Calculated properties

yttrium titanium silicide Y₂TiSi₂ (P4/mbm) by DFT (r2SCAN) -> maximum spin moment within an atomic sphere 1.42 μB, E(best non-AM order) − E(best AM order) -144 meV per magnetic atom
Sc8Hf (I4/mmm) by DFT (r2SCAN) -> maximum spin moment within an atomic sphere 0.43 μB
Rb2 Se1 Te2 U1 (C2/m) by r2SCAN+rVV10 -> maximum spin moment within an atomic sphere 2.15 μB
Al2 Co1 Cu1 Ir2 Ti2 (P4̄m2) by DFT (r2SCAN) -> maximum spin moment within an atomic sphere 1.51 μB
intermetallic MgMnRh₂ (P4/mmm) by DFT (r2SCAN) -> maximum spin moment within an atomic sphere 3.84 μB
manganese gallium oxide MnGa₂O₄ (C2/m) by r2SCAN+U -> maximum spin moment within an atomic sphere 4.24 μB; vs experiment: MnGa2O4 (spinel, Fd-3m): ordered moment 3.6 μB (for Mn, Mn2+ on tetrahedral A sites, neutron diffraction)
intermetallic Cr₂RuIr₉ (P4/mmm) by DFT (r2SCAN) -> maximum spin moment within an atomic sphere 2.50 μB
ScZrCo2Al (Imm2) by DFT (r2SCAN) -> maximum spin moment within an atomic sphere 0.83 μB
6H hexagonal perovskite Ba₃Cr₂MoO₉ by r2SCAN+U -> maximum spin moment within an atomic sphere 2.30 μB, E(best non-AM order) − E(best AM order) -20 meV per magnetic atom
BiMgF6 (P-31c) by DFT (r2SCAN) -> maximum spin moment within an atomic sphere 0.14 μB, average spin splitting within 1 eV below the valence band maximum 0.001 eV, average spin splitting in the lowest 1 eV of unoccupied states 0.00 eV, E(best non-AM order) − E(best AM order) 0.7 meV per magnetic atom
calcium iron nitride Ca₉Fe₂N₈ (C2/m) by DFT (r2SCAN) -> maximum spin moment within an atomic sphere 1.60 μB
silver iridium fluoride AgIrF₇ (Pnma) by DFT (r2SCAN) -> maximum spin moment within an atomic sphere 0.92 μB, E(best non-AM order) − E(best AM order) -8.5 meV per magnetic atom
Fe2Bi3 (R-3c) by DFT (r2SCAN) -> maximum spin moment within an atomic sphere 2.81 μB, E(best non-AM order) − E(best AM order) -176 meV per magnetic atom
Ba5 Cl2 O9 Ru2 (P6₃/mmc) by DFT (r2SCAN) -> maximum spin moment within an atomic sphere 1.42 μB, E(best non-AM order) − E(best AM order) -8.7 meV per magnetic atom
manganese aluminum carbide Mn₃AlC (Pm3̄m) by DFT (r2SCAN) -> maximum spin moment within an atomic sphere 2.96 μB; vs experiment: ordered moment 1.25 μB (perovskite type, for Mn)
4H-SrMnO₃ (P6₃/mmc) by r2SCAN+U -> maximum spin moment within an atomic sphere 2.51 μB, E(best non-AM order) − E(best AM order) -60 meV per magnetic atom; vs experiment: SrMnO3 (cubic perovskite, Pm-3m): ordered moment 2.6 μB (for Mn)